Calculated properties

IrMoV2 (Fm-3m), Sn_V, sublattice concentration 1/16; PBEsol; substitution energy: 0.8 eV
F2Rb (I4/mmm), O_F, sublattice concentration 1/16; r2SCAN; substitution energy: 1.6 eV
CCr3Ge (Cmcm), In_Ge, sublattice concentration 1/6; MACE-MPA-0 (machine-learned potential); substitution energy: 1.4 eV
Sr2MgIr4Sb3 (C222), Pt substituting for Ir (site 1 of 3), 1 in 12; r2SCAN; substitution energy: -0.3 eV